bare a-Al2O3, C atom (in C5H7O2; bonded to 3 H and C; one of 2 alike) of reacted acetylacetone (enol) (split into C5H7O2 (on Al) and H (on O)), surface coverage 0.90 nm⁻² by PBEsol ΔSCF on r2SCAN+rVV10 geometries (remark: one small patch, and a learned potential made the glass; other products may be lower) => core-level C 1s binding energy (from the vacuum level of the adsorbate-free surface, calibrated to one measured line) 291.16 eV
bare monoclinic HfO2(001), C atom (in C2H5O; bonded to 3 H and C) of reacted Si(OEt)4 (split into C6H15O3Si (on Hf and O) and C2H5O (on Hf)), coverage 0.95 per nm² by r2SCAN ΔSCF on r2SCAN+rVV10 geometries (remark: its lab check passed, but had no case like this; the surface is metastable, as it has a lower form; other products may be lower) => core-level C 1s binding energy (from the vacuum level of the adsorbate-free surface, calibrated to one measured line) 290.53 eV
clean (100) surface of germanium with p(2×2) ordering of buckled dimers, C atom (bonded to H, O and 2 C) of intact adsorbed AlMe2(OiPr), surface coverage 0.78 nm⁻² by r2SCAN ΔSCF on r2SCAN+rVV10 geometries (remark: its lab check passed, but had no case like this) => core-level C 1s binding energy (from the vacuum level of the adsorbate-free surface, calibrated to one measured line) 291.26 eV
surface-hydroxylated anatase TiO2(001) (4.7 OH_t/nm²), C atom (bonded to 3 H and O; one of 3 alike) of intact adsorbed Si(nPr)(OMe)3, surface coverage 0.78 nm⁻² by PBEsol ΔSCF on r2SCAN+rVV10 geometries (remark: its lab check passed, but had no case like this; the real surface's full reconstruction is left out) => core-level C 1s binding energy (from the vacuum level of the adsorbate-free surface, calibrated to one measured line) 291.85 eV
hydroxylated wurtzite ZnO(10-10), with 3.0 terminal OH, 3.0 bridging OH and 3.0 H2O per nm², C atom (in C5H5Mg; bonded to H, 2 C and Mg; one of 5 alike) of the adsorbed product of the step O-H* + MgCp2 → O-Mg(C5H5)* + CpH, coverage 0.75 per nm² by r2SCAN ΔSCF on r2SCAN+rVV10 geometries (remark: its lab check passed, but had no case like this; the product may have lower forms) => core-level C 1s binding energy (from the vacuum level of the adsorbate-free surface, calibrated to one measured line) 288.27 eV
bare bixbyite Y2O3(111), C atom (in C5H7O2; bonded to H and 2 C) of reacted acetylacetone (enol) (split into C5H7O2 (on Y) and H (on O)), coverage 0.52 per nm² by PBEsol ΔSCF on r2SCAN+rVV10 geometries (remark: its lab check passed, but had no case like this; other products may be lower) => core-level C 1s binding energy (from the vacuum level of the adsorbate-free surface, calibrated to one measured line) 289.42 eV
fluorinated bixbyite In2O3(111) at a bridging F coverage of 3.4 nm⁻², C atom (in CHO2; bonded to H and 2 O) of reacted HCOOH (split into CHO2 (on In) and H (on O)), surface coverage 0.56 nm⁻² by r2SCAN ΔSCF on r2SCAN+rVV10 geometries (remark: its lab check passed, but had no case like this; other products may be lower; less sure, as electrons probably drifted into a level that the hole pulls down) => core-level C 1s binding energy (from the vacuum level of the adsorbate-free surface, calibrated to one measured line) 294.29 eV
α-cristobalite SiO2(101) surface with 4.9 single silanol groups per nm², C atom (in C2H6AlO; bonded to 3 H and Al) of the adsorbed product of the step O-AlMe2* + N2O → O-AlMe(OMe)* + N2 (earlier: AlMe3 monomer binds at O-H and loses Me as CH4), surface coverage 0.61 nm⁻² by PBEsol ΔSCF on r2SCAN+rVV10 geometries (remark: its lab check passed, but had no case like this; the product may have lower forms) => core-level C 1s binding energy (from the vacuum level of the adsorbate-free surface, calibrated to one measured line) 289.19 eV
bare Ru(0001), C atom (bonded to N and 3 C) of intact adsorbed Ta(NtBu)(NEt2)3, coverage 0.63 per nm² by r2SCAN ΔSCF on r2SCAN+rVV10 geometries (remark: its lab check passed, but had no case like this) => core-level C 1s binding energy (from the Fermi level, calibrated to one measured line) 286.05 eV
bare Pt(111), C atom (bonded to 3 H and Si; one of 3 alike) of intact adsorbed SiMe3Cl, coverage 0.94 per nm² by PBEsol ΔSCF on r2SCAN+rVV10 geometries (remark: its lab check passed, but had no case like this; at best metastable, as a reacted form is lower) => core-level C 1s binding energy (from the Fermi level, calibrated to one measured line) 283.50 eV
bare W(110) surface, C atom (bonded to 2 H and 2 C; one of 2 alike) of intact adsorbed trimethyl(pyrrolidino)silane, surface coverage 0.88 nm⁻² by RPBE ΔSCF on r2SCAN+rVV10 geometries (remark: its lab check passed, but had no case like this) => core-level C 1s binding energy (from the Fermi level, calibrated to one measured line) 285.50 eV
bare (10-10) β-Si3N4, C atom (in C2H3O2; bonded to 3 H and C) of reacted acetic acid (split into C2H3O2 (on Si) and H (on N)), surface coverage 0.76 nm⁻² by r2SCAN ΔSCF on r2SCAN+rVV10 geometries (remark: its lab check passed, but had no case like this; other products may be lower; less sure, as electrons probably drifted into a level that the hole pulls down) => core-level C 1s binding energy (from the vacuum level of the adsorbate-free surface, calibrated to one measured line) 292.60 eV